DFT results

Task: estimate the r2SCAN result for orthorhombic Al2 Be1 N4 Si1 (Pmn2₁).
Answer: mass density 3.25 g/cc, energy relative to competing phases 25 meV atom⁻¹ and atomisation energy per atom 5.84 eV per atom